Within r²SCAN+rVV10, monoclinic ZrO2, space group P21/c, doped with scandium (6.25% of cation sites) and containing 1.56% compensating oxygen vacancies (film constrained in plane to the (111) net of the polar phase, biaxially strained by -1%, own lowest-energy orientation, alloy modeled by one Zr30Sc2O63 SQS) (remark: the monoclinic phase is strongly distorted) is found to have an effective coordination of Sc atoms of 5.9, a mean bond length at Sc sites of 2.116 angstrom, an effective coordination of Zr atoms of 6.3, a mean bond length at Zr sites of 2.128 angstrom, an effective coordination of O atoms of 3.2 and a mean bond length at O sites of 2.130 angstrom. CF3 adsorbed on silicon (100)-(2×1) with one OH and one H on every dimer, the OH groups lined up on the same side of the row (coverage 0.85 per nm², reacted: split into CF2 (on Si) and F (on Si), 1 C-F bond opened) was studied in r²SCAN+rVV10 (remark: not checked against measurements; other products may be lower), where its adsorption energy of the reacted state relative to the gas-phase molecule (negative if exothermic) equals -2.25 eV. The reaction [C11H19O2]* + MoCl5 → Cl* + [C11H19O2]MoCl4* at a full inhibitor layer of 2,2,6,6-tetramethyl-3,5-heptanedione (enol) (bound by Hthd + OH* → C11H19O2* + H2O; 1.4 per nm²), less one molecule per cell, on a-SiO2 with a surface OH coverage of 4.1 per nm² (supercell area 1.45 nm², p_gas = 10 Pa) was studied in transition-state theory on r²SCAN+rVV10 (remark: not checked against measurements; from a constrained structure, not a true saddle; one patch of a glass that a learned potential made; the slab has a lower form; with estimated vibrations), where its log10 of the forward prefactor in s⁻¹ at 400 °C, with the adsorbed state as the initial state equals 13.2 and its log10 of the forward rate constant from the adsorbed state (s⁻¹) at 400 °C equals -18.6. Bis(cyclopentadienyl)ruthenium adsorbed on a full inhibitor layer of 3-hexyne (bound by hexyne → C6H9* + ½ H2; 2.7 per nm²) on Cu(111) (clean surface) (supercell area of 1.48 nm²) was studied in r²SCAN+rVV10, where its minimum interatomic distance between Ru of the adsorbed molecule and H of the inhibitor layer equals 2.94 angstrom, its elevation of the precursor's Ru above the highest non-hydrogen atom of the undisturbed layer equals 2.3 angstrom and its q_Bader of the adsorbed molecule equals 0.02 e. MoO2Cl2 adsorbed on a full inhibitor layer of butanal (bound by butanal → C4H7O* + ½ H2; 4.0 per nm²) on W(110) (clean surface) (supercell area of 1.48 nm²) was studied in rev-vdW-DF2//r²SCAN+rVV10 (remark: not checked against measurements), where its ΔE_ads for the molecularly adsorbed state (negative = stable) equals -1.10 eV. Si-terminated C54-TiSi2(111) with an adlayer of O atoms (A = 1.36 nm²) was studied in RPBE//rev-vdW-DF2 (remark: not checked against measurements; the surface itself rearranges; may be far too high, as forms that rebuild the surface were set aside), where its integral formation energy per adsorbate at 17.6 nm⁻², referred to gaseous O2 equals -3.39 eV. Tricarbonyl(2,3-dimethylbutadiene)ruthenium adsorbed on a full inhibitor layer of acetylacetone (enol) (bound by Hacac → C5H7O2* + ½ H2; 2.5 per nm²), less one molecule per cell, on bare Ru(0001) (1.57 nm² cell, gas at 10 Pa) was studied in transition-state theory on optB88-vdW//r²SCAN+rVV10 (remark: not checked against measurements; it binds more strongly between the inhibitors; the inhibitors move aside, over an unknown barrier; with estimated vibrations), where its log₁₀ of the equilibrium fractional surface coverage of the undissociated molecule at 250 °C, reactions excluded equals -7.3. Within DFT-r2SCAN, cobalt disilicide (space group Fm-3m, cubic) (cubic fluorite phase, [111] tensile loading, zero lateral and shear stresses) is found to have a bond length d of the most stretched Si–Si pair at a tensile strain of 0% of 2.656 angstrom, a bond length d of the most stretched Si–Si pair at a tensile strain of 1% of 2.675 angstrom, a bond length d of the most stretched Si–Si pair at a tensile strain of 2.5% of 2.703 angstrom, a bond length d of the most stretched Si–Si pair at a tensile strain of 5% of 2.754 angstrom, a bond length d of the most stretched Si–Si pair at a tensile strain of 7.5% of 2.816 angstrom and a bond length d of the most stretched Si–Si pair at a tensile strain of 8.8% of 2.848 angstrom. Within r²SCAN + SOC, Ru4Al3B2 (space group P4/mmm, tetragonal) (relaxed using the r2SCAN functional) is found to have a product of bulk resistivity and electron mean free path for current along a, with constant mean free path of 30.8 ×10⁻¹⁶ Ω m², a c-axis ρ₀λ figure of merit in the constant-mean-free-path approximation of 14.3 ×10⁻¹⁶ Ω m² and a resistivity × mean free path (constant MFP, based on direction-averaged conductivity) of 22.2 ×10⁻¹⁶ Ω m². Within ωB97M-V//PBE0-D3(BJ), the gas-phase reaction MnEt(CO)5 → Mn(CO)5 + Et is found to have a bond dissociation enthalpy at 298 K of 180.6 kJ/mol, a reaction Gibbs energy, Δ_rG, at T = 298 K and p = 1 bar of 124 kJ/mol, a reaction Gibbs energy, Δ_rG, at T = 500 K and p = 1 bar of 85 kJ/mol and a reaction Gibbs energy, Δ_rG, at T = 700 K and p = 1 bar of 46 kJ/mol. the Σ65 (810)[001] symmetric tilt grain boundary in fcc Ir was studied in DFT-r2SCAN, where its min. Ir-Ir interatomic distance, d_min equals 2.31 angstrom. Within r²SCAN + defect scattering theory, substitutional Sb in molybdenum (space group Im-3m, cubic) is found to have a residual resistivity per atomic percent in the dilute limit of 6.75 μΩ cm per at.%. the gas-phase oxidative addition W(CO)5 + CH3CH2I → W(C2H5)I(CO)5 was studied in r²SCAN-D4//ωB97X-D3(BJ) (remark: the same calculation in ωB97M-V missed its lab check on activation energies; backside and radical paths weren't searched), where its ΔH‡ (298 K, singlet path, vs. separated reactants) equals 36.9 kJ/mol. Within B2GP-PLYP-D3(BJ)//ωB97X-D3(BJ), the gas-phase DEA reaction SeF6 + e⁻ → SeF5⁻ + F (remark: not checked against measurements) is found to have a thermochemical threshold at 0 K of -1.59 eV. Within DD-PBE0, an O vacancy in amorphous In2O3 (remark: a learned potential made the glass; not checked against measurements) is found to have a site-to-site standard deviation of the minimum single-hop vacancy migration barrier, q = +2 of 0.30 eV. solid Sn2(OiPr)2Cl2 (molecular crystal, space group P21/c, 2 formula units per primitive cell) was studied in rev-vdW-DF2, where its calculated density equals 2.390 g/cm3, its lattice constant along the unique axis equals 10.184 angstrom and its Γ-point frequency of the lowest optical branch equals 14 cm⁻¹. Within DFT-HSE06, Ni substituting for Al in yttrium aluminum garnet (YAG) (substitutional site 16a, coordination number 6 with O ligands, mean bond length at the site 1.92 Å) (remark: less sure for a partly filled d or f shell; the host's gap may be too narrow; this method missed its lab check) is found to have a (+/0) level relative to the valence band maximum of 1.48 eV, a (+/0) level's depth below the conduction band minimum of 4.81 eV, a (0/−) level relative to the valence band maximum of 2.10 eV and a (0/−) level's depth below the conduction band minimum of 4.20 eV. Within PBEsol + Boltzmann transport with a constant mean free path, silver bismuthate (space group R-3, rhombohedral) (relaxed using the r2SCAN functional) (remark: the same calculation in r2SCAN missed its lab check) is found to have an effective carrier density derived from the magnitude of the averaged Hall coefficient at 295 K of 0.357 ×10²² cm⁻³ and a μ_Hall/ℓ (T = 295 K, MFP ℓ in nm) of 1.33 cm2/V·s. InAs (F-43m) at 6.25% Sn occupancy of the In site (1.1×10²¹ Sn atoms per cm³) (periodic impurity array (q = 0), undoped r2SCAN+rVV10 latt. params., w/o SOC) was studied in DFT-r2SCAN (remark: the same calculation in HSE06 missed its lab check; the sampled k-points may miss some valleys), where its blue shift of the absorption edge of the undoped host at the same electron concentration in jellium equals 1.555 eV, its optical effective mass m*_opt of the dopant-free host with as many extra electrons and a uniform neutralizing background equals 0.256 m_e and its bare plasma energy of the jellium-doped host at the same electron density equals 2.45 eV. The reaction O-H* + Ru(tmm)(CO)3 → O-Ru(CO)3(tmm·H)* (Ru(tmm)(CO)3 = tricarbonyl(trimethylenemethane)ruthenium) at a full inhibitor layer of acetic acid (bound by AcOH + OH* → C2H3O2* + H2O; 5.7 per nm²), less one molecule per cell, on wurtzite-structure (B4) CoO(0001) with 5.7 bridging OH per nm², standing in for the native oxide of cobalt (supercell area 1.40 nm², p_gas = 10 Pa) was studied in transition-state theory on r²SCAN+rVV10 (remark: not checked against measurements; a higher saddle may lie on the way; an unconfirmed saddle; other bonds change too; with estimated vibrations), where its log10 of the reverse rate constant in s⁻¹ at 250 °C equals -5.2. filled skutterudite BaRu4Sb12 (relaxed using the r2SCAN functional) was studied in DFT-PBEsol, where its product of bulk resistivity and electron mean free path, ρ₀λ, for constant mean free path equals 54.0 ×10⁻¹⁶ Ω m². Within HSE06-D3(BJ)//r²SCAN+rVV10, the reaction Al* + 3 F* + 2 Ga(NMe2)3(g) → Al vacancy + AlF(NMe2)2(g) + 2 GaF(NMe2)2(g) at a top Al atom (originally bonded to 3 O and 3 F) on fluorinated α-Al2O3(0001) with 15.3 F/nm² (cell area 1.37 nm²) (remark: r2SCAN+rVV10 missed its lab check on which materials etch) is found to have an overall reaction energy per atom removed of 5.12 eV. The reaction Ti-O + H2O → Ti-OH + H-O of one molecule with one Ti-O bond in non-crystalline TiSi2O6 (at a representative 1.8 Å Ti–O bond, with the attacked Ti coordinated by 5 O, and the leaving O by 1 Si and 1 Ti at 123° to that bond) was studied in r²SCAN+rVV10 (remark: a learned potential made the glass; rough, as the saddle's unstable mode wasn't resolved; the attacked bond doesn't fully break; a higher saddle may lie on the way), where its ZPE correction to the barrier measured from the separated reactants (free gas and empty glass) equals 0.05 eV. Within DFT-PBEsol, the anatase polymorph of TiO2 with 1 O-site vacancy and substitution of 1 Ti by Zn per 8 formula units (most stable configuration found, fully relaxed cell, Cm symmetry, parent anatase axes a ≤ b) (remark: the same calculation in r2SCAN+rVV10 missed its lab check; the cell is polar, so this may be a frozen ferroelectric's response) is found to have a soft-mode frequency ω_s in the a direction of 169 cm⁻¹, a soft-mode frequency ω_s in the b direction of 40 cm⁻¹, a soft TO mode frequency for E ∥ c of 270 cm⁻¹, a ratio of the soft-mode dielectric strength to the ionic permittivity along a of 0.14, a relative weight of the soft mode in the phonon part of the permittivity (E ∥ b) of 0.14 and a c-axis soft-mode contribution normalized to the c-axis ionic dielectric constant of 0.11. Within LAK + Boltzmann transport with a constant mean free path, ZrIn3 (space group I4/mmm, tetragonal) (relaxed using the r2SCAN functional) (remark: the same calculation in r2SCAN missed its lab check; so anisotropic that a polycrystal's value can lie far from the mean) is found to have a low-field Hall coefficient R_0 for H ∥ a at T = 295 K of 0.320 ×10⁻¹⁰ m³/C, a low-field ordinary Hall coefficient R_H at 295 K for B ∥ c of -0.335 ×10⁻¹⁰ m³/C and an ordinary R_H at 295 K (low-field limit, directional average, negative if electron-like) of 0.102 ×10⁻¹⁰ m³/C. a 5-atom Al cluster on bare ZrN(100) (unreacted with the surface) was studied in DFT-PBEsol (remark: the same calculation in r2SCAN+rVV10 missed its lab check), where its energy of the heaped or upright form less the flat-lying form equals 0.40 eV. the gas-phase dissociative electron attachment e⁻ + RhCp(OH2) → Rh(OH2) + Cp⁻ was studied in PBE0-D3(BJ)//ωB97X-D3(BJ) (remark: not checked against measurements; a ground state's spin is unsure), where its thermochemical threshold at 0 K equals 1.68 eV. Within rev-vdW-DF2 with HSE06 band edges, an interstitial As atom in tellurantimony (antimony telluride) (using elemental reference phases for the atomic chemical potentials) (remark: an unsure finite-size correction; a lower state may be missing; not checked against measurements) is found to have a defect formation energy E^f for a mid-gap Fermi level of 1.61 eV and a favored charge state for the Fermi level at the gap center of -1 e. An O atom (bonded to 3 Ga; 2.83 Å from the defect) at an O vacancy (charge 0; the missing O was bonded to 3 Ga; nearest metals Ga at 1.6 Å, Ga at 1.6 Å, Ga at 2.3 Å, Ga at 3.3 Å and Ga at 3.7 Å) in amorphous Ga-Zn oxide (Ga:Zn = 5:1) was studied in HSE06 on r²SCAN geometries (remark: such values missed their lab check; a learned potential made the glass), where its nuclear quadrupole coupling constant C_Q of ¹⁷O equals 5.71 MHz. NO surface species on an Al3Ti(110) slab with aluminum termination was studied in RPBE//rev-vdW-DF2 (remark: the same calculation in rev-vdW-DF2 missed its lab check on binding energies), where its harmonic-oscillator adsorption free energy at 10 Pa, 200 °C equals -0.76 eV, its harmonic-oscillator adsorption free energy at 10 Pa, 300 °C equals -0.50 eV and its harmonic-oscillator adsorption free energy at 10 Pa, 400 °C equals -0.24 eV. Within rev-vdW-DF2, the Hf_Ti point defect 1.3 Å beneath the Al-terminated (110) surface of γ-TiAl ((hkl) based on the 4-atom cell) is found to have a Hf z-coordinate relative to the top atoms of the clean slab (positive towards vacuum) of -1.20 angstrom, a Hf offset from the lattice site of 0.11 angstrom, a distance from the hafnium atom to its nearest titanium neighbor of 2.84 angstrom, a distance from the hafnium atom to its nearest aluminum neighbor of 2.85 angstrom, a net Bader charge of Hf of 0.40 e and a maximal displacement magnitude among host atoms of 0.11 angstrom. Within r²SCAN on HSE06 geometries, P on N's site in wurtzite GaN (space group P63mc) (charge +1, spin 1/2, about C1 symmetry, nucleus: Ga with 3 N at 1.91 to 1.93 Å and 1 P at 2.25 Å, 2.25 Å from the atom with the most spin) is found to have a nuclear quadrupole coupling constant (NQCC) of gallium-69 of 16.9 MHz and a net spin within the atom's Voronoi cell of 0.013 electrons.